DFT results

1. MgCd2Hg2Te5 [R3m], +1% biaxial strain in the (0001) plane: r²SCAN volume 35.5 Å³ per atom